Computed values

When Ir-193 Mossbauer data on Ca$_{2}$Ir$_{2}$Sn (space group Immm) is calculated with r²SCAN, the Ir quadrupole splitting is -3.19 mm/s, the EFG V$_{zz}$ (Ir) is -20.7 ×10²¹ V/m² and the Ir-site field-gradient asymmetry parameter is 0.05.
When electrons in Ba3Bi2Te2S4 (space group R-3m) is calculated with HSE06 with spin–orbit coupling, the peak τ-scaled power factor σS²/τ at 600 K under the constraint abs(S) ≥ 100 μV K⁻¹ is 4.3 ×10¹⁰ W/(m K² s) and the peak τ-scaled power factor σS²/τ at 900 K under the constraint abs(S) ≥ 100 μV K⁻¹ is 6.3 ×10¹⁰ W/(m K² s).
When Au$_{2}$Sb$_{3}$Xe$_{2}$F$_{19}$ (space group P$\bar{1}$) is calculated with r2SCAN+rVV10, the EFG V$_{zz}$ (Au) is 19.8 ×10²¹ V/m², the Au-site field-gradient asymmetry parameter is 0.92, the Au quadrupolar coupling magnitude is 262 MHz and the max. NQR freq. (Au) is 148 MHz.
We ran r2SCAN with HSE06 band edges on the Si$_\text{Al}$ defect in AgCuAl$_{2}$O$_{4}$ (space group P$\bar{6}$m2) (in the growth regime where the defect forms most readily) (remark: further charges may be stable) and found that its defect formation energy of the +1 charge state for E$_{F}$ at the valence band edge is 0.52 eV.
When Sc$_{2}$AuGe$_{2}$ (space group P4/mbm) is calculated with r²SCAN, the Au quadrupolar coupling magnitude is 47.2 MHz and the max. NQR freq. (Au) is 23.6 MHz.
When the C$_\text{i}$ defect in amorphous N$_{57.14}$Si$_{42.86}$ (average over sites) is calculated with HSE (remark: this method failed its lab check in oxides; a learned potential made the glass; only 3 of 6 sites gave a value), the Anderson effective correlation energy U for the -1 charge state is -0.22 eV.
When the NdPt$_{2}$ (100)/Ba$_{3}$P$_{4}$ (110) interface is calculated with r2SCAN+rVV10, the interface dipole barrier is 0.44 eV.
When Ti$_{2}$TaCo (space group P4/mmm) is calculated with r2SCAN with spin–orbit coupling, the orbital moment of Ta for c-axis magnetisation is -0.020 μB and the μ$_{orb}$ of Ti (spins ∥ a) is -0.013 μB.
When holes in the valence band of BaCa(O$_{2}$)$_{2}$ (space group P$\bar{1}$) is calculated with HSE06 with spin–orbit coupling, the maximum S²σ/τ at 300 K is 27 ×10¹⁰ W/(m K² s), the maximum S²σ/τ at 600 K is 47 ×10¹⁰ W/(m K² s) and the maximum S²σ/τ at 900 K is 53 ×10¹⁰ W/(m K² s).
When Fe on Hf's site in Bi6HfO8(PO4)2 (space group C2) (in the growth that favours it most) is calculated with r2SCAN with HSE06 band edges (remark: further charges may be stable), the defect formation energy of the 0 charge state for E$_{F}$ at the valence band edge is 0.38 eV, the defect formation energy of the -1 charge state for E$_{F}$ at the valence band edge is 1.84 eV and the defect formation energy of the -2 charge state for E$_{F}$ at the valence band edge is 5.21 eV.
We ran r²SCAN on BaLaSn$_{2}$ (space group Cmcm) and found that its La quadrupolar coupling magnitude is 40.4 MHz, its max. NQR freq. (La) is 8.41 MHz, its EFG V$_{zz}$ (Sn) is -16.7 ×10²¹ V/m² and its Sn-site field-gradient asymmetry parameter is 0.71.
We ran HSE on NaAgInCl6 (space group P312) and found that its calculated electronic band gap is 0.44 eV.
When Ca$_{2}$AuZn$_{7}$ (space group P$\bar{4}$m2) is calculated with r²SCAN, the Au quadrupolar coupling magnitude is 77.3 MHz and the max. NQR freq. (Au) is 38.7 MHz.
When BaPtO₂ (space group Cmcm) is calculated with r2SCAN shifted to the HSE06 gap, the direct optical absorption coefficient α at λ = 589 nm is 5.0 per μm.
When Th$_{2}$CCl$_{3}$ (space group C2/m) is calculated with r2SCAN+rVV10 shifted to the HSE06 gap, the direct optical absorption coefficient α at λ = 589 nm is 18 per μm.
When a neutral Ru vacancy in 6H-perovskite Ba₃NdRu₂O₉ (space group P6₃/mmc) (Ru-rich growth conditions) is calculated with r²SCAN (remark: ends as another defect, in which one Nd atom has moved into the empty site), the change in the non-4f part of the net moment is 2 μB.